Compound; Case; Theory; Remark; Charge state stable throughout the band gap of amorphous InGaZn₄O₇ [e]
Al substituting for Zn near the a-Al₂O₃/a-InGaZn₄O₇ interface; 6.9 Å into the amorphous InGaZn4O7 from interface 2, at a site bonded to 4 O; r²SCAN; "one site in one model; shallow levels aren't counted"; 1